Computed values

DFT (LDA) run on BeAg2I4 [#121] finished: calculated band gap = 2.20 eV
HISS run on Mg4Ag5Bi [#123], (110) surface, 4.8 Å thick finished: calculated band gap = 0.00 eV
DFT-r2SCAN run on AgZnGaTe3 [#8], (010) surface, 6.5 Å thick finished: calculated band gap = 1.36 eV
TM run on Y2Rh2Au [#127], (101) surface, 10.1 Å thick finished: calculated band gap = 0.00 eV